Relaxed structures from a DFT study of the gas-phase protolysis ScCp2Cl + HBr → ScCp2Br + HCl

They can include metastable forms and fragments. Learned potentials proposed many of the starting structures.

A free molecule (1 Br, 10 C, 10 H and 1 Sc atoms, singlet), relaxed in ωB97X-D3(BJ):
22
pbc="F F F"
Sc -0.096 0.44 0.415
Br -0.466 2.26 2.121
C -1.072 -0.127 -1.742
H -0.414 -0.333 -2.586
C -1.553 -1.078 -0.808
H -1.33 -2.145 -0.806
C -2.37 -0.394 0.13
H -2.881 -0.84 0.985
C -2.403 0.975 -0.231
H -2.918 1.766 0.309
C -1.592 1.142 -1.38
H -1.4 2.087 -1.892
C 2.296 0.714 0.809
H 2.66 1.713 1.048
C 2.148 0.16 -0.49
H 2.414 0.645 -1.431
C 1.608 -1.143 -0.351
H 1.375 -1.829 -1.164
C 1.397 -1.384 1.029
H 0.984 -2.296 1.464
C 1.833 -0.238 1.746
H 1.782 -0.093 2.825

The products' complex (1 Br, 10 C, 1 Cl, 11 H and 1 Sc atoms, singlet), relaxed in ωB97X-D3(BJ):
24
pbc="F F F"
Sc -0.076 0.05 -0.408
C 1.062 -2.081 -0.845
H 1.705 -2.149 -1.721
C -0.324 -2.35 -0.815
H -0.929 -2.668 -1.664
C -0.792 -2.099 0.503
H -1.822 -2.206 0.849
C 0.307 -1.677 1.283
H 0.28 -1.409 2.339
C 1.453 -1.644 0.446
H 2.461 -1.356 0.746
C 0.975 1.461 1.274
H 1.809 1.061 1.85
C 1.068 2.153 0.044
H 1.982 2.358 -0.514
C -0.245 2.496 -0.369
H -0.509 3.007 -1.293
C -1.147 2.02 0.612
H -2.232 2.119 0.582
C -0.399 1.371 1.623
H -0.806 0.902 2.519
Cl -2.608 0.004 -1.591
Br 0.428 0.434 -2.956
H -1.639 0.203 -2.493

The products' complex (1 Br, 10 C, 1 Cl, 11 H and 1 Sc atoms, singlet), relaxed in ωB97X-D3(BJ):
24
pbc="F F F"
Sc -0.071 0.26 0.317
C -1.415 -0.992 -1.299
H -1.16 -2.024 -1.539
C -2.31 -0.572 -0.286
H -2.845 -1.222 0.406
C -2.368 0.842 -0.307
H -2.938 1.474 0.373
C -1.518 1.298 -1.346
H -1.328 2.342 -1.599
C -0.93 0.168 -1.96
H -0.226 0.182 -2.792
C 2.013 -0.287 1.472
H 2.064 -0.115 2.547
C 2.346 0.65 0.468
H 2.688 1.67 0.64
C 2.09 0.055 -0.792
H 2.242 0.524 -1.765
C 1.627 -1.268 -0.564
H 1.353 -1.99 -1.333
C 1.568 -1.476 0.832
H 1.232 -2.385 1.332
Cl -1.091 -0.487 2.81
Br -0.176 2.524 1.644
H -0.848 0.829 2.74
